Task: estimate the r²SCAN+rVV10 result for an unsupported 5-cation-layer HfO$_{2}$ (101) slab cleaved from the tetragonal P42/nmc phase (indexed on a 3.6 × 3.6 × 5.2 Å cell, with 1 HF taken up on each face per 45 Å² cell) (remark: not checked against measurements; sensitive to the arrangement of H; the k-mesh can miss a band edge).
Answer: ionisation potential averaged over the two faces 7.66 eV, mean of the top- and bottom-surface EAs 2.71 eV and calculated E$_{gap}$ (counting any surface states) 4.95 eV

Q: What does HSE06 on r²SCAN+rVV10 geometries give for an unsupported 6-cation-layer ZrO$_{2}$ (110) slab cleaved from the tetragonal P42/nmc phase (indexed on a 3.6 × 3.6 × 5.2 Å cell, at -1.5% biaxial strain, bare) (remark: this method missed its lab check; it may have no barrier to the lower form; only metastable; the k-mesh can miss a band edge)?
A: The ionisation energy I from bulk E$_{v}$ (mean of top and bottom faces) is 8.96 eV.

Task: estimate the one-shot HSE06 on r²SCAN+rVV10 orbitals and geometries result for a polar o-phase (Pca21) Hf$_{0.5}$Zr$_{0.5}$O$_{2}$ (100) film with 4 layers of metal ions and vacuum on both sides (polar axis c, Hf and Zr in alternate planes, in-plane lattice relaxed, with areas as cut, bare, faces named by its polarization as cut) (remark: not checked against measurements; the film left that phase as it relaxed, and what it became depends on the search; the k-mesh can miss a band edge).
Answer: ionization potential of the positively poled surface 9.26 eV, ionisation energy at the polarisation's negative face 9.25 eV, depth of the conduction band minimum below the vacuum level of the positive polar face 3.40 eV, electron affinity χ of the negatively poled surface 3.39 eV and calculated E$_{gap}$ (counting any surface states) 5.86 eV

Task: estimate the HSE06 on r²SCAN+rVV10 geometries result for a self-supporting (110)-cut sheet of tetragonal anatase (I41/amd) TiO$_{2}$ made up of 4 layers of cations (bare) (remark: not checked against measurements; the k-mesh can miss a band edge).
Answer: ionisation potential averaged over the two faces 8.23 eV, mean of the top- and bottom-surface EAs 3.76 eV and calculated E$_{gap}$ (counting any surface states) 4.47 eV

Task: estimate the one-shot HSE06 on r²SCAN+rVV10 orbitals and geometries result for a free-standing (-201) film of 4 cation layers cut from θ (C2/m) Al2O3 (indexed on a 11.8 × 2.9 × 5.6 Å cell, bare) (remark: not checked against measurements; the film left that phase as it relaxed, and what it became depends on the search; the k-mesh can miss a band edge).
Answer: ionisation potential averaged over the two faces 8.82 eV, mean of the top- and bottom-surface EAs 2.76 eV and calculated E$_{gap}$ (counting any surface states) 6.06 eV

Task: estimate the r²SCAN+rVV10 result for a free-standing (110) film of 5 cation layers cut from zinc blende (F-43m) ZnO (indexed on a 4.5 × 4.5 × 4.5 Å cell, bare) (remark: not checked against measurements; the k-mesh can miss a band edge).
Answer: ionisation potential averaged over the two faces 6.07 eV, mean of the top- and bottom-surface EAs 4.50 eV and calculated E$_{gap}$ (counting any surface states) 1.57 eV